Formula	Symmetry	System	Method	Remark	Result
the aqueous cleavage of the Al-F bond of AlF2(H2O)3-F by F⁻	-	3 further explicit waters, etchant at 1 mol/L, a path on which the metal first binds the new group	ωB97M-V/C-PCM//B3LYP-D4	this method missed its lab check; ωB97M-V's barriers on metals are below measured ones	free energy of activation ΔG_act (25 °C, max. rise from reactants or any prior minimum) 46.5 kJ/mol; log10 of the reaction rate per bond in 1/s from the Eyring equation at 25 °C with 1 M etchant 4.7
amorphous Ga2O3 (a-Ga2O3)	-	O atom (bonded to 3 Ga; 3.95 Å from the defect) at interstitial H (charge -1; as H on metal; nearest metals Ga at 1.6 Å, Ga at 2.5 Å, Ga at 2.6 Å, Ga at 2.8 Å and Ga at 3.7 Å)	HSE06 on r²SCAN geometries	such values missed their lab check; a learned potential made the glass; usually not the lowest form at this charge; includes a lasting rearrangement of the glass	¹⁷O quadrupolar coupling constant C_Q 6.61 MHz
freestanding (11-20)-oriented film of wurtzite ZnO (P63mc, 5 cation layers thick)	-	pristine surface	one-shot HSE06 on r²SCAN+rVV10 orbitals and geometries	this method missed its lab check; the k-mesh can miss a band edge	ionisation energy from the bulk band edge (mean of both faces) 7.37 eV
gas-phase dissociation Cu(NMe2)2⁺ → Cu(NMe2) + NMe2⁺	-	-	ωB97M-V//ωB97X-D3(BJ)	not checked against measurements; the double hybrid and the other functionals disagree; a ground state's spin is unsure; spin-contaminated; the ion is taken intact, though it has a lower isomer	energy change on dissociation at 0 K 4.88 eV
solid Rh(hfac)3	-	molecular solid in P21/c, primitive cell of 4 formula units, assumed to pack like the corresponding chromium compound	rev-vdW-DF2	this method missed its lab check on differences between like compounds; this functional's sublimation energies depend on the pseudopotentials	static sublimation energy without vibrational contributions 121.1 kJ/mol; subl. enthalpy (298 K, ΔE_static − 2RT approximation) 116.2 kJ/mol; intermolecular cohesive energy (molecules fixed in their crystal conformation) 127.6 kJ/mol; negative of the intramolecular strain energy in the crystal -6.4 kJ/mol
Ag_W in a-W4N	-	arithmetic mean over sites	RPBE on r²SCAN geometries	not checked against measurements; a learned potential made the glass	substitutional formation energy referenced to bulk Ag and bulk W 1.73 eV
amorphous InGaZnO4	-	Zn atom (neighbours O at 1.92, 1.99, 2.05 and 2.06 Å; nearest metal Ga at 2.76 Å; 2.27 Å from the defect) at interstitial H (charge +1; as a hydroxyl; nearest metals Zn at 2.3 Å, Zn at 2.3 Å, Zn at 2.5 Å, In at 2.6 Å and Ga at 2.9 Å)	r2SCAN	not checked against measurements; a learned potential made the glass; without the cell's charged background, about 0.2 eV higher per unit of positive charge; with the core hole its sign may differ	Zn 1s binding energy shift in the initial-state approximation, relative to the Zn mean in the pristine film 0.64 eV; initial-state Zn 1s core-level shift (CLS) from the same atom's binding energy in the pristine structure 0.52 eV
benzaldehyde adsorbed on hydroxylated α-Al2O3(0001), with 15.3 bridging OH per nm²	-	adsorbed without dissociation, 0.73/nm²	r²SCAN+rVV10	-	q_ads (Bader, net) 0.00 e; vacuum level shift upon adsorption 0.04 eV
gas-phase reaction La(OMe)3 → La(OMe)2 + OMe	-	-	PBE0-D3(BJ)	-	reactant La-O distance to the leaving group 2.146 angstrom; total Wiberg-Mayer bond index to the leaving ligand 0.99; reciprocal of the compliance constant of the bond that breaks 229 N/m; net charge on the dissociating ligand in the undissociated reactant from Bader analysis -0.72 e; electronic dissociation energy to unrelaxed fragments 447 kJ/mol
intermediate in the aqueous cleavage of the Si-N bond of Si(NH2)3-N(SiH3)2 (a cluster model of silicon nitride) by OH⁻ with N(CH3)4⁺	-	3 further explicit waters, etchant at 1 mol/L, its parts already together, associative path; at this point: adduct	B3LYP-D4/C-PCM	-	interatomic distance r(Si-N) for the bond to the departing group 1.798 angstrom; length of the new Si-O bond 1.826 angstrom; new bond–leaving group bond angle 86 deg
gas-phase dissociative ionization e⁻ + GaMe2(nPr) → GaMe(nPr) + CH3⁺ + 2 e⁻	-	-	PBE0-D3(BJ)//ωB97X-D3(BJ)	not checked against measurements	thermochemical threshold at 0 K 13.12 eV
gaseous BBr2(SH)	-	name: dibromo(sulfanyl)borane	ωB97X-D3(BJ)	-	zero point energy (ZPE) 0.431 eV; lowest normal-mode frequency (harmonic) 162 cm-1; largest harmonic wavenumber 2756 cm-1
the gas-phase reaction InMe2(dmp) + NH3 → InMe(NH2)(dmp) + CH4	-	dmp: 3-dimethylaminopropyl	transition-state theory on ωB97M(2)//PBE0-D3(BJ)	not checked against measurements; the barrier from the reactants' complex may be much higher	log10 of the pseudo-first-order rate coefficient (s⁻¹) at 200 °C under 100 Pa of the co-reactant -9.2; log10 of the pseudo-first-order rate coefficient (s⁻¹) at 300 °C under 100 Pa of the co-reactant -7.2; log10 of the pseudo-first-order rate coefficient (s⁻¹) at 400 °C under 100 Pa of the co-reactant -5.7
methylated amorphous SiO2 with 2.8 Si-CH3/nm² and 1.4 OH/nm² (model of SiOCH)	-	TiBr4 adsorbed on a full inhibitor layer of (dimethylamino)trimethylsilane (bound by SiMe3(NMe2) + H* → SiC3H9* + C2H7N; 0.7 per nm²), 1.45 nm² of surface per supercell	rev-vdW-DF2//r²SCAN+rVV10	not checked against measurements; one patch of a glass that a learned potential made; the slab may have a lower form	molecular ΔE_ads (negative for binding) -0.46 eV
SiMe4 adsorbed on hydroxylated monoclinic ZrO2(-111), with 4.5 bridging OH per nm²	-	adsorbed without dissociation, 0.75/nm²	HSE06-D3//r²SCAN+rVV10	not checked against measurements	adsorption energy E_ads (negative = exothermic) -0.76 eV
CH3N(CH3)CH2CHCH2 adsorbed on the Al-terminated θ-CuAl2(001) surface	-	-	r²SCAN+rVV10//rev-vdW-DF2	the same calculation in rev-vdW-DF2 missed its lab check	E_ads (negative if bound) -2.05 eV; formation energy E_f with respect to gaseous CH4, NH3 and H2 3.96 eV
the reaction SiIOC(CH3)(CHC(CH3)(O))* → acac* + SiI* on Co/Si-terminated CoSi(100)	-	acac: acetylacetonate	harmonic transition-state theory on rev-vdW-DF2	this method missed its lab check on barriers; close to its periodic image, so may depend on the cell's size; the saddle has no imaginary mode on a rigid slab; the barrier may be too low, as DFT didn't follow the whole path	200 °C forward rate constant, log10(k/s⁻¹) 3.3; 300 °C forward rate constant, log10(k/s⁻¹) 5.0; 400 °C forward rate constant, log10(k/s⁻¹) 6.2
bare W(110)	-	ordered monolayer of the alcohol C12H26O (R-OH → RO* + ½ H2, R = dodecyl), 4.72 molecules per nm², 1 per cell	rev-vdW-DF2	this kind of calculation missed its lab check	d_SAM (top uncoated-surface atom to top adsorbate atom, excl. H) 14.3 angstrom
gas-phase reaction SbH2(tBu) → SbH2 + tBu	-	-	a collision-limit estimate on ωB97M-V//PBE0-D3(BJ)	not checked against measurements	log10 of the upper-bound first-order rate constant (s⁻¹) in the high-pressure limit at 200 °C -3.1; log10 of the upper-bound first-order rate constant (s⁻¹) in the high-pressure limit at 300 °C 0.7; log10 of the upper-bound first-order rate constant (s⁻¹) in the high-pressure limit at 400 °C 3.4
monoclinic (P21/c) Hf0.5Zr0.5O2 with Y on 6.25% of the cation sites, compensating vacancies on 1.56% of the O sites and uncompensated vacancies on 1.56% of the O sites	-	stress-free, one quasi-random Hf15Zr15Y2O62 cell	PBEsol	not checked against measurements	energy relative to the polar o-phase (Pca2_1) -39.0 meV per formula unit
HfO2	Pca21	point defect Ar_i	DD-RSH-CAM	the carriers may be the host's own; a lower state may be missing; a charge may not be stable; the guest may have taken a host atom's site; this method missed its lab check	trap level E_t − E_v (+4/+2) 1.29 eV; trap depth E_c − E_t (+4/+2) 5.81 eV
reaction Ru(EtCp)* + H* → Ru* + EtCpH* on Ru(10-15)	-	EtCpH: 1-ethylcyclopentadiene	RPBE//rev-vdW-DF2	this method puts whole depositions too far uphill	reaction energy for separately adsorbed reactants and products 0.68 eV
tellurantimony (Sb2Te3)	-	point defect As_Te, at the 6c position, 3 × Sb at ⟨d⟩ = 3.00 Å	DD-RSH-CAM	this method missed its lab check	maximum stable charge state 0.00 e; lower end of the stable charge-state range -1 e
amorphous In-Ga-Zn-O (In:Ga:Zn = 1:3:2)	-	O atom (bonded to 1 In and 2 Ga at 1.82 to 2.25 Å), pristine structure from quench run 1	r2SCAN	such values missed their lab check; a learned potential made the glass	¹⁷O quadrupolar coupling constant C_Q 4.85 MHz; EFG asymmetry parameter η 0.74